Simulation summary

We ran HSE06 on the (100) surface of Al6PAs5 (C2) (17.9 Å film) and found that its surface energy is 0.82 J/m².
We ran HSE06 on a (1 1 0)-oriented surface of intermetallic ZrPtIn (F-43m, No. 216) (thickness t = 11.2 Å) (remark: doubtful: it includes the strain energy of another functional's geometry) and found that its surface energy is 1.40 J/m².